Computed values

Calculations on silicon replacing antimony (Si_Sb) (site 1 of 5) in Ga₄AlSb₅ (space group Cm) (1 in 15) with r2SCAN yield a calculated widest gap near the Fermi level of 0.774 eV and a calculated gap between filled and empty levels of 0.000 eV. In the lab, Al0.2Ga0.8Sb (alloy, F-43m) shows a band gap of 0.94 eV (300 K, cast ingot, p-type 8.6e17 to 2.8e18 cm-3, optical).
Calculations on InPN₂ (space group P3m1) with PBE+D3(BJ) yield a lattice constant a of 2.987 Å, a lattice constant c of 7.168 Å, a density of 5.210 g/cm³, a mean distance to the nearest neighbour of 1.813 Å and a mean spacing of the layers of 7.168 Å.
With PBE, we obtain for a neutral Te interstitial in ZnMgSeTe (space group P3m1) (36-atom cell, from the pure elements) a formation energy of 1.24 eV.
Calculations on SnSi4 (space group C2) with PBEsol yield a volume of 22.5 Å³/atom.
With PBEsol, we obtain for the D022 NbPd₃ (100) surface (space group I4/mmm) (5.8 Å film) a surface energy of 2.45 J/m2.
Calculations on a neutral missing antimony atom (v_Sb) (site 2 of 2) in Sb₆Se₂Te₇ (space group C2/m) (30-atom cell) with r2SCAN+D3(BJ) yield a mean outward shift of the defect site's first shell of neighbours of 0.063 Å and a largest shift of a host atom of 0.345 Å.
Calculations on Hf₂ZrTiO₈ (space group Pmmm) with LAK yield a formation energy of -3.73 eV/atom.
Calculations on the WCrSi₄ (100) surface (space group Cmmm) (6.7 Å film) with PBE (remark: doubtful) yield a work function of 4.30 eV.
With PBE, we obtain for tungsten phosphide (space group I4₁md) a density of states within about 0.4 eV of the Fermi level of 0.498 states/eV per atom.
With WC, we obtain for a neutral O interstitial in Rb (space group Im-3m) (32-atom cell) a density of states within about 0.4 eV of the Fermi level of 0.586 states/eV per atom.
Calculations on a neutral missing niobium atom (v_Nb) (next to 4 As and 2 P) in TaNb₃AsP₃ (space group Pmm2) (32-atom cell) with r2SCAN yield a density of states within about 0.4 eV of the Fermi level of 0.388 states/eV per atom.
With PBEsol, we obtain for a neutral gallium-on-indium antisite (Ga_In) in In₂GaAlO₆ (space group P6̄m2) (30-atom cell, from the pure elements) a formation energy of -0.37 eV.
Calculations on tin replacing aluminum (Sn_Al) (next to 8 Al and 4 Cu) in CuAl₃ (space group C2/m) (1 in 27) with PBEsol yield a substitution energy of 0.64 eV.
Calculations on RuOs₃GeSn₃ (space group P1) with AM05 yield an energy of mixing from Ru4GeSn3 and Os4GeSn3 in the R3 structure of -5.906 meV/atom.
With PBE, we obtain for Cd2TeSe (space group P-4m2) a density of 5.426 g/cm³, a mean distance to the nearest neighbour of 2.747 Å, a mean distance from Se to its 4 nearest neighbours of 2.715 Å and a mean distance from Te to its 4 nearest neighbours of 2.843 Å.
Calculations on the InScZnO₄ (112̄0) surface (space group R3m) (6.8 Å film) with r2SCAN yield an ionization energy of 5.67 eV.
With PET-MAD-S 1.6 (machine-learned potential), we obtain for In substituting for Si in NbSiC2 (space group R3m) (1 in 7) a substitution energy of 1.67 eV.
Calculations on copper replacing iron (Cu_Fe) in LiFeP (space group P4/nmm) (1 in 8) with PBEsol yield a substitution energy of 0.85 eV.
With PBE, we obtain for a two-dimensional structure of HfSeTe (space group P3m1) (4 layers) (remark: doubtful) a work function of 4.83 eV.
Calculations on Fe substituting for Mo in 2H-MoS2 (space group P63/mmc) (1 in 8) with PBE+D3(BJ) yield a lattice constant a of 3.146 Å, a lattice constant c of 12.01 Å, a mean distance from the doped site to its 6 nearest neighbours of 2.323 Å and a change in volume per atom of -0.588 %.
Calculations on a neutral Si-on-Cr antisite in LiCrSi2O6 (space group C2/c) (40-atom cell) with r2SCAN+rVV10 yield a net spin moment of the cell of 10 μB and a largest spin moment on one atom of 3.059 μB.
With PBE, we obtain for a neutral O vacancy in K2TaNbO6 (space group Fm-3m) (30-atom cell) (remark: doubtful: the moment doesn't fit the electron count, so bands are partly filled on this k-mesh) a net spin moment of the cell of 1.023 μB and a largest spin moment on one atom of 0.401 μB.
Calculations on a neutral missing scandium atom (v_Sc) in Sc₂O₂Se (space group I4/mmm) (45-atom cell, from the pure elements) with PET-OMat-S (machine-learned potential) yield a formation energy of 8.02 eV.
Calculations on Si₂GeC (space group Cm) with PBEsol yield a volume of 14.9 Å³/atom.
With PBEsol, we obtain for Hf₂Zr₂AuCu (space group C2/m) a density of states within about 0.2 eV of the Fermi level of 0.555 states/eV per atom.
Calculations on a (010) slab of cobalt ditelluride (about 9 Å thick, with Se for the outermost Te) with PBEsol yield a work function of 5.04 eV.
With WC, we obtain for the (010) facet of thenardite (sodium sulfate) (space group Fddd) (11.9 Å film) (remark: doubtful: it includes the strain energy of another functional's geometry) a surface energy of 0.52 J/m2.
Calculations on InGaNAs (space group Pmc2₁) with PBEsol yield a density of 6.142 g/cm³, a mean distance to the nearest neighbour of 2.175 Å, a lattice constant a of 3.570 Å, a lattice constant b of 6.589 Å, a lattice constant c of 6.286 Å and a mean distance from In to its 2 nearest neighbours of 2.185 Å.
With LDA, we obtain for a (110) slab of indium antimonide (about 11 Å thick) an electron affinity of 4.19 eV.
With PBE, we obtain for Rb4MoSeS3 (space group R3m) a volume of 35.4 Å³/atom.
Calculations on the InGaPAs (112̄0) surface (space group P3m1) (8.3 Å film) with PBEsol yield a calculated band gap of 1.34 eV.
With PBE+D3(BJ), we obtain for a two-dimensional structure of FeNbSe₄ (space group Cm) (1 layer) a formation energy of -0.48 eV/atom.